DFT results

G0W0@r2SCAN run on Pt3Te2 [R32] finished: lifetime of electrons at 2 eV by G0W0 = 10.1 fs, inelastic mean free path of electrons at 2 eV by G0W0 = 4.8 nm, inelastic mean free path of electrons at 5 eV by G0W0 = 1.41 nm, lifetime of holes at 2 eV by G0W0 = 11.0 fs, inelastic mean free path of holes at 2 eV by G0W0 = 2.4 nm
G0W0@r2SCAN run on BaPd2Cd [Pmmn], start: r²SCAN finished: lifetime of electrons at 2 eV by G0W0 = 5.6 fs, inelastic mean free path of electrons at 2 eV by G0W0 = 2.6 nm, lifetime of holes at 2 eV by G0W0 = 7.8 fs, inelastic mean free path of holes at 2 eV by G0W0 = 1.0 nm, inelastic mean free path of electrons at 5 eV by G0W0 = 0.7 nm